{"compound": "Cd2Ru3O8", "space_group": "C2/m", "method": "r²SCAN", "remark": "doubtful: the run may have ended in a false, metastable or unconverged electronic or spin state", "lowest q = 0 optical phonon frequency ν_opt (minus sign if imaginary) [cm-1]": -660.5}
{"compound": "hexagonal lutetium zinc silicide Lu3Zn4Si2", "space_group": "P-62m, No. 189", "method": "PBEsol", "lowest q = 0 optical phonon frequency ν_opt (minus sign if imaginary) [cm-1]": 94.61}
{"compound": "trigonal TeAsBr", "space_group": "P3m1, No. 156", "method": "PET-OMat-S+D3(BJ) (machine-learned potential)", "lowest q = 0 optical phonon frequency ν_opt (minus sign if imaginary) [cm-1]": 77.86}
{"compound": "monoclinic Fe-Pd-Co compound Fe2PdCo6", "space_group": "C2/m, No. 12", "method": "SevenNet-0 (machine-learned potential)", "lowest q = 0 optical phonon frequency ν_opt (minus sign if imaginary) [cm-1]": 81.11}
{"compound": "tetragonal lithium barium chromium oxide Li2BaCrO4", "space_group": "I-42m, No. 121", "method": "LC-ωPBE", "lowest q = 0 optical phonon frequency ν_opt (minus sign if imaginary) [cm-1]": 135.3}
{"compound": "tetragonal lithium mercury thallium telluride LiHg2TlTe4", "space_group": "I-42m, No. 121", "method": "SevenNet-0+D3(BJ) (machine-learned potential)", "lowest q = 0 optical phonon frequency ν_opt (minus sign if imaginary) [cm-1]": 12.68}
{"compound": "orthorhombic strontium magnesium tin selenide SrMgSn2Se4", "space_group": "Cmmm, No. 65", "method": "PBEsol", "lowest q = 0 optical phonon frequency ν_opt (minus sign if imaginary) [cm-1]": 50.98, "reflectivity at 589 nm [%]": 50.91, "n(589 nm)": 3.440, "optical extinction coefficient at a wavelength of 589 nm": 2.884, "n(193 nm)": 1.512, "optical extinction coefficient at a wavelength of 193 nm": 2.023}
{"compound": "CdZn5", "space_group": "Cmmm", "method": "MACE-MPA-0 (machine-learned potential)", "lowest q = 0 optical phonon frequency ν_opt (minus sign if imaginary) [cm-1]": 40.61}
{"compound": "tetragonal HfTa4C4P", "space_group": "I4/mmm, No. 139", "method": "MACE-MPA-0 (machine-learned potential)", "lowest q = 0 optical phonon frequency ν_opt (minus sign if imaginary) [cm-1]": 68.37}
{"compound": "trigonal Mg2Ga2O2Se3", "space_group": "P-3m1, No. 164", "method": "SevenNet-l3i5+D3(BJ) (machine-learned potential)", "lowest q = 0 optical phonon frequency ν_opt (minus sign if imaginary) [cm-1]": 29.97}
{"compound": "trigonal Mg2Zn4SeTe5", "space_group": "P3m1, No. 156", "method": "PET-OMat-S (machine-learned potential)", "lowest q = 0 optical phonon frequency ν_opt (minus sign if imaginary) [cm-1]": 22.85}
{"compound": "cubic Ti-Ni compound TiNi2", "space_group": "Fd-3m, No. 227", "method": "PBEsol", "lowest q = 0 optical phonon frequency ν_opt (minus sign if imaginary) [cm-1]": -34.12}